Computed values

Task: estimate the PBEsol result for Al6As3GaP4 (R3m) (+0.8% biaxial strain in the (0001) plane).
Answer: mean electron effective mass 0.34 electron masses

Q: What does r²SCAN give for chalcopyrite copper gallium disulfide (-3% uniaxial strain along [110], other dimensions held)?
A: The mean electron effective mass is 0.18 electron masses.
In experiments on unstrained CuGaS2 (I-42d), the electron mass is 0.13 m_e (phase-shift-difference).

Task: estimate the TASK result for Nb3O10V (Pm) (remark: doubtful).
Answer: mean electron effective mass 2.47 electron masses

Q: What does r2SCAN+D4 give for As4S3Te3 (Cm) (+2.4% biaxial strain in the (001) plane, other dimensions held) (remark: doubtful)?
A: The mean electron effective mass is 0.28 electron masses.

Task: estimate the r2SCAN+D3(BJ) result for C10H6Tl2F4N4 (C2/m) (at 4 GPa).
Answer: mean electron effective mass 1.29 electron masses

Q: What does MS-B86bl give for SnPb5SeTe5 (Cm) (remark: doubtful)?
A: The mean electron effective mass is 0.14 electron masses.

Task: estimate the r2SCAN+D3(BJ) result for C2N2S2Se (Pnma) (at 1.5 GPa).
Answer: mean electron effective mass 0.72 electron masses

Q: What does PBEsol give for Mg2Pb3Se4Te (Imm2)?
A: The mean electron effective mass is 0.54 electron masses.